With RPBE on r2SCAN geometries, we obtain for the recoil ejection of Br from the surface of m-HfO2(-111) + 0.8 HBr nm⁻² (added to the bare surface) (outermost Br atom with 3 Br-Hf bonds to the surface, recoil along the outward surface normal, 1.31 nm² cell, 0 K) (remark: not checked against measurements) a vertical dissociation energy for removing a neutral bromine atom at fixed geometry of 4.48 eV.